Calculated properties

1. tetragonal Ga₂LiNaTe₄ (I-4, #82): HSE06 calculated least direct gap 2.49 eV
2. orthorhombic Zn₂AuPtLa₂ (Pmc2₁, #26): PBE density 9.89 g/cm³, energy above competing phases 4 meV/atom, cohesive energy 4.00 eV/atom, states at Fermi level 0.64 per eV per atom
3. FrMnF3 (P63/mmc): r²SCAN+U density 6.14 g/cm³, energy above competing phases -14 meV/atom
4. rhombohedral LaCa₃As₃ (R3c, #161): r2SCAN density 4.33 g/cm³, energy above competing phases 5 meV/atom, cohesive energy 4.19 eV/atom